DFT results

Q: What does HSE06 give for Sc2AlN3 (space group Cmcm)?
A: The calculated smallest direct gap is 1.643 eV.

Task: estimate the r2SCAN result for a neutral H vacancy (4-fold site) in TiNbH4 (space group R-3m) (24-atom cell).
Answer: mean density of states in a window of roughly ±0.4 eV centred on E_F 0.404 states/eV per atom

Task: estimate the PBE result for a (0001) surface slab of silicon(IV) oxide (SiO2) (about 7 Å thick, with Se for the outermost O).
Answer: calculated bandgap energy 2.35 eV

Q: What does LDA give for a freestanding sheet of WSeTe (space group Pm, no. 6) (2 layers)?
A: The IP is 5.12 eV.